Simulation summary

Langmuir–Hinshelwood step Ti(C$_{2}$H$_{5}$)(CH$_{3}$)Cl$_{2}$* + H* → Ti(CH$_{3}$)Cl$_{2}$* + C$_{2}$H$_{6}$* on the Al-terminated (110) face of γ-TiAl by rev-vdW-DF2 (remark: a much lower path may exist) -> breaking Ti-C bond distance at the TS 2.33 Å, length of the forming C-H bond in the transition state 1.64 Å, magnitude of the TS imaginary frequency with the slab atoms held fixed 585 1/cm, net QTAIM charge on the adsorbate in the transition state -1.70 e, zero-point vibrational energy correction to the forward reaction barrier -0.03 eV
the reaction Ti(CH2)(CH3)* → Ti(CH3)* + CH2* on Si-terminated C54-TiSi2(111) by rev-vdW-DF2 -> breaking Ti-C bond distance at the TS 2.92 Å, magnitude of the TS imaginary frequency with the slab atoms held fixed 97 1/cm, net QTAIM charge on the adsorbate in the transition state -0.16 e, zero-point vibrational energy correction to the forward reaction barrier -0.03 eV
H* + Ti(C$_{2}$H$_{5}$)Cl$_{3}$* → C$_{2}$H$_{6}$* + TiCl$_{3}$* on Al-terminated Al$_{3}$Ti(110) by rev-vdW-DF2 -> breaking Ti-C bond distance at the TS 2.32 Å, length of the forming C-H bond in the transition state 1.58 Å, magnitude of the TS imaginary frequency with the slab atoms held fixed 749 1/cm, net QTAIM charge on the adsorbate in the transition state -1.64 e, zero-point vibrational energy correction to the forward reaction barrier -0.02 eV
reaction Ti(Cp)* → Ti* + (Cp)* on N/Ti-terminated TiN(100) by rev-vdW-DF2 (remark: the saddle has no imaginary mode on a rigid slab) -> breaking Ti-C bond distance at the TS 2.90 Å, net QTAIM charge on the adsorbate in the transition state 0.17 e, zero-point vibrational energy correction to the forward reaction barrier -0.07 eV